DFT results

[r2SCAN meta-GGA] Ta6NbAl (I212121): calculated E_gap = 0.00 eV